{"formula": "Rb₄CaCl₆", "sg": "R3̄c", "xc": "r2SCAN+rVV10", "shear modulus [GPa]": 11, "Young's modulus [GPa]": 27}
{"formula": "Mn₂TiSe₄", "sg": "Cm", "xc": "r²SCAN", "shear modulus [GPa]": 28, "Young's modulus [GPa]": 71}